Simulation summary

Formula	Space group	Case	Functional	Remark	Result
α-cristobalite SiO2(101) with 4.9 single silanols per nm²	-	band of the Si-H stretch of SiH3 bonded to O (3 modes per cell) at the reacting site after the step O-H* + SiH3(NiPr2) → O-SiH3* + HNiPr2, 1.6 nm² cell	rev-vdW-DF2	not checked against measurements; the product may have lower forms	infrared intensity (per cell, field normal to the surface) 28 km/mol
tetragonal TiAl₃ (titanium trialuminide)	I4/mmm	Ti-site Ga	PBEsol on r²SCAN geometries	not checked against measurements	solution energy (against bulk Ga and bulk Ti) 2.34 eV
Ru self-diffusion along the Σ7 (21-30)[0001] symmetric tilt grain boundary in hcp Ru	-	-	DFT (PBEsol)	the same calculation in r2SCAN missed its lab check; may depend on the cell's width	migration barrier of the Ru self-interstitial (along [4-510]) 3.04 eV
isolated Ti atom on a suspended pristine GaSe monolayer	-	adatom binding site, substrate supercell of 64 atoms	r²SCAN+rVV10	-	highest filled level relative to the vacuum (on the atom's side) -3.68 eV; lowest empty level relative to the vacuum (on the atom's side) -3.29 eV